Computed values

AcAl3 [Cmcm], (150) surface; r2SCAN; vacuum work function: 3.74 eV
hexagonal Al$_3$Zr$_5$C(0001) slab [P6$_3$/mcm, #193]; r2SCAN; vacuum work function: 3.46 eV
orthorhombic W$_5$Sc$_2$B$_7$(010) slab [Cmcm, #63]; r2SCAN; vacuum work function: 3.77 eV
LaZn3As3 [P-3m1], (0001) surface; r2SCAN; vacuum work function: 4.90 eV
cubic Co$_2$MnAs(111) slab [Fm$\bar{3}$m, #225]; r2SCAN; vacuum work function: 4.64 eV
orthorhombic Al$_3$Co$_4$Y$_4$Lu(023) slab [Cmcm, #63]; r2SCAN; vacuum work function: 2.68 eV
tetragonal ordered Hf$_{0.5}$Ti$_{0.5}$Pd(213) slab [I4/mmm, #139]; r2SCAN; vacuum work function: 3.75 eV
rhombohedral Nb$_2$SnBiS$_4$(0001) slab [R$\bar{3}$m, #166]; r2SCAN+rVV10; vacuum work function: 6.04 eV
tetragonal InAu$_3$Pt$_4$(110) slab [P4/mmm, #123]; r2SCAN; vacuum work function: 4.97 eV
Sr3La4Ge13 [Cmcm], (010) surface; PBEsol; vacuum work function: 2.17 eV
HfTe4 [P4/mcc], (210) surface; r2SCAN+rVV10; vacuum work function: 4.62 eV
cubic Rh$_3$Co$_3$Nb$_2$(111) slab [Im$\bar{3}$m, #229]; r2SCAN; vacuum work function: 4.81 eV
orthorhombic W$_3$Ti(114) slab [Immm, #71]; r2SCAN; vacuum work function: 4.28 eV
tetragonal Pt$_2$W$_2$Ta(112) slab [P4/mmm, #123]; r2SCAN; vacuum work function: 4.62 eV
BaCaNi3Ge2 [Pmma], (100) surface, no spin; r2SCAN; vacuum work function: 3.49 eV
tetragonal ordered WGe$_{1.5}$Si$_{0.5}$(100) slab [P$\bar{4}$m2, #115]; r2SCAN; vacuum work function: 4.88 eV
monoclinic Hf$_6$C$_5$O(131) slab [C2/m, #12]; r2SCAN; vacuum work function: 3.09 eV
monoclinic TaTi$_5$C$_6$(131) slab [C2/m, #12]; r2SCAN; vacuum work function: 4.17 eV
trigonal Ti$_6$O$_2$N(2$\bar{1}$$\bar{1}$1) slab [P$\bar{3}$1m, #162]; r2SCAN; vacuum work function: 3.70 eV
orthorhombic Pd$_4$Zr$_3$P$_3$(201) slab [Pnma, #62]; r2SCAN; vacuum work function: 3.83 eV
Fe3Ge [Pm-3m], (211) surface; r2SCAN; vacuum work function: 4.46 eV
orthorhombic Al$_6$Co(101) slab [Cmcm, #63], spin-paired calculation; r2SCAN; vacuum work function: 4.29 eV
FeCoBe2 [I4/mmm], (100) surface; r2SCAN; vacuum work function: 4.55 eV
rhombohedral Al$_4$Zn(01$\bar{1}$8) slab [R$\bar{3}$m, #166]; r2SCAN; vacuum work function: 4.11 eV